formula, functional, remark, result
tetragonal barium titanate (100) with a LaMg₂(100) overlayer, r2SCAN+rVV10, this method failed a lab check: work of separation, separation work 2.38 J m⁻²
P63/mmc CaIn2P2(0001) on F-43m BAs(111)B, r2SCAN+rVV10 with HSE06 band edges, -, band offset VBM(film) − VBM(substrate) 0.37 eV; band offset CBM(film) − CBM(substrate) -0.24 eV
copper(100) with a lanthanum oxybromide (001) overlayer, r2SCAN+rVV10, an idealized interface; this method failed its lab check, inverse areal capacitance of the interface with ions held fixed 0.0 m²/F; ΔEOT in the optical (ion-clamped) limit 0.0 angstrom
a-Y₀.₆Al₀.₄O₁.₅/4H-SiC interface, r2SCAN with hybrid band edges, a learned potential made the glass; this method failed a lab check: barrier for electrons, "conduction band offset (CBO, the insulator relative to the semiconductor) 0.759 eV"